According to vdW-DF2, a (100)-oriented surface of rubidium potassium platinum telluride RbKPtTe2 (Imm2, no. 44) (d_slab = 8.0 Å) has a work function φ of 3.23 eV.

At the DFT (PBEsol) level, intermetallic Ba3Zn2SnPb3 (Cm, no. 8) shows a ΔE_f of -0.48 eV/atom.

According to HISS, a neutral Cu vacancy defect in intermetallic BaCu2In (R-3m, no. 166) (periodic cell with 32 atoms) has a density of states within about 0.4 eV of the Fermi energy of 0.444 states/eV per atom.

According to AM05, Ag-site In in intermetallic SrMg4AgZn2 (R-3m, no. 166) (1 of 4 replaced) has a density of states within about 0.4 eV of the Fermi energy of 0.439 states/eV per atom.